DFT results

Task: estimate the PBEsol result for Ru3Ge (space group Pm-3m) (on the lattice of Fe3Ge).
Answer: density of states within about 0.2 eV of the Fermi level 1.380 states/eV per atom and mean Fermi velocity 3.107 10⁵ m/s

Task: estimate the PBE result for MnAg (space group R-3m) (using the MnCu cell parameters).
Answer: density of states within about 0.2 eV of the Fermi level 1.064 states/eV per atom, mean Fermi velocity 3.690 10⁵ m/s, spin polarisation near the Fermi level 8.63 % and largest spin moment on one atom 2.126 μB

Task: estimate the optB88-vdW result for NbWS4 (space group Cm) (+1.2% biaxial strain in the (100) plane).
Answer: density of states within about 0.2 eV of the Fermi level 0.450 states/eV per atom

Task: estimate the r2SCAN result for Ti2CSi (space group Pmmn).
Answer: density of states within about 0.2 eV of the Fermi level 0.348 states/eV per atom

Q: What does PBE give for PdNi2 (space group Immm) (+0.75% strain applied along the [001] axis)?
A: The density of states within about 0.2 eV of the Fermi level is 1.695 states/eV per atom, the mean Fermi velocity is 2.321 10⁵ m/s, the spin polarisation near the Fermi level is -82.47 %, the largest spin moment on one atom is 0.807 μB and the energy relative to the unstrained cell is 0.283 meV/atom.

Q: What does revPBE give for CoFe (space group Cmmm)?
A: The density of states within about 0.2 eV of the Fermi level is 0.816 states/eV per atom, the mean Fermi velocity is 3.834 10⁵ m/s, the spin polarisation near the Fermi level is -60.90 % and the largest spin moment on one atom is 2.613 μB.
When CoFe (CuZn type, Pm-3m) is measured, the ordered moment is 3 μB (for Fe, ordered state).

Q: What does LDA give for rhombohedral bismuth (space group R-3m) (remark: doubtful)?
A: The density of states within about 0.2 eV of the Fermi level is 0.080 states/eV per atom.

Q: What does optB88-vdW give for PtZnSi (space group F-43m) (using the PtCdSi cell parameters)?
A: The density of states within about 0.2 eV of the Fermi level is 0.489 states/eV per atom and the mean Fermi velocity is 8.251 10⁵ m/s.

Q: What does r2SCAN give for NiAl7 (space group C2/m) (remark: doubtful: the k-mesh, or the interpolation on it, may be too coarse)?
A: The density of states within about 0.2 eV of the Fermi level is 0.386 states/eV per atom.

Q: What does LDA give for silicon (space group Pm-3m) (external pressure of 2.5 GPa)?
A: The density of states within about 0.2 eV of the Fermi level is 0.418 states/eV per atom and the mean Fermi velocity is 13.19 10⁵ m/s.

Q: What does PBEsol give for HfTi8 (space group Amm2)?
A: The density of states within about 0.2 eV of the Fermi level is 0.961 states/eV per atom.

Q: What does LDA give for MnFe5 (space group P-3m1) (+0.75% biaxial strain in the (0001) plane)?
A: The density of states within about 0.2 eV of the Fermi level is 1.248 states/eV per atom, the spin polarisation near the Fermi level is 47.73 % and the largest spin moment on one atom is 2.050 μB.

Q: What does PBE give for HfNbN2 (space group P-6m2) (+1% equibiaxial strain in (0001))?
A: The density of states within about 0.2 eV of the Fermi level is 0.385 states/eV per atom, the mean Fermi velocity is 4.342 10⁵ m/s, the energy relative to the unstrained cell is 4.253 meV/atom and the mean in-plane stress, positive in tension is 5.958 GPa.

Q: What does PBE give for V6SiGe (space group P-6m2)?
A: The density of states within about 0.2 eV of the Fermi level is 1.202 states/eV per atom.

Q: What does r2SCAN give for CaSc2NbO6 (space group R32)?
A: The density of states within about 0.2 eV of the Fermi level is 0.347 states/eV per atom.

Q: What does PBE give for Al3FeCo2Ni2 (space group I4mm) (+0.8% uniaxial strain along [100])?
A: The density of states within about 0.2 eV of the Fermi level is 0.476 states/eV per atom, the spin polarisation near the Fermi level is -12.89 % and the largest spin moment on one atom is 2.774 μB.

Task: estimate the PBEsol result for B1 scandium monosulfide.
Answer: density of states within about 0.2 eV of the Fermi level 0.538 states/eV per atom and mean Fermi velocity 7.204 10⁵ m/s

Task: estimate the PBEsol result for Au3Cu3Sn2 (space group Amm2).
Answer: density of states within about 0.2 eV of the Fermi level 0.271 states/eV per atom

Task: estimate the PBE+D3 result for AuZn2Ga2 (space group Ccc2) (remark: doubtful: the k-mesh, or the interpolation on it, may be too coarse).
Answer: density of states within about 0.2 eV of the Fermi level 0.308 states/eV per atom

Task: estimate the WC result for ordered NiGe0.5Si0.5 (space group Pmn21) (+1.5% equibiaxial strain in (001)) (remark: doubtful).
Answer: density of states within about 0.2 eV of the Fermi level 0.296 states/eV per atom

Task: estimate the LDA result for Zr6TiTe2 (space group P-62m) (using the Zr6NiTe2 cell parameters).
Answer: density of states within about 0.2 eV of the Fermi level 0.743 states/eV per atom

Q: What does PBE give for a sheet of TiSnS2Se2 (+1% biaxial strain in its plane)?
A: The density of states within about 0.2 eV of the Fermi level is 0.159 states/eV per atom.

Task: estimate the PBE result for Sr2TiNbO6 (space group P4/mmm) (+2.25% biaxial strain in the (001) plane, other dimensions held).
Answer: density of states within about 0.2 eV of the Fermi level 0.222 states/eV per atom, energy relative to the unstrained cell 15.21 meV/atom and mean in-plane stress, positive in tension 8.302 GPa

Task: estimate the revPBE result for a sheet of ZrSnTe4 (-2% biaxial strain in its plane) (remark: doubtful).
Answer: density of states within about 0.2 eV of the Fermi level 0.341 states/eV per atom